First-principles data

PdP₂ (palladium diphosphide) [Pa3̄] / r²SCAN / formation energy: -0.44 eV atom⁻¹